Crystal, Space group, System, Functional, Computed VBM–CBM gap [eV], lab value
rhombohedral TiZrMg2O6, R3, -2.4% biaxial strain in the (11-20) plane, DFT (PBEsol), 3.56, -
orthorhombic Sn2IrCd, Cmcm, -, hybrid DFT (HSE06), 0.00, -
cubic Ne, Im-3m, -, GW (G₀W₀@PBEsol), 19.61, "Ne (solid, Fm-3m): band gap = 21.6 eV"
rhombohedral Al2In3P4As, R3m, -, PBE0, 2.27, -
orthorhombic LiAg9, Pmmm, -, hybrid DFT (HSE06), 0.00, -
monoclinic Ta5Sc, Cm, at 1 GPa, optB88-vdW, 0.00, -
MgScAlTe4, I-4, +0.5% uniaxial strain along [110], r2SCANh, 2.23, -
SnPb7Se4Te4, Pm, -1.6% biaxial strain in the (010) plane, hybrid DFT (HSE06), 0.50, -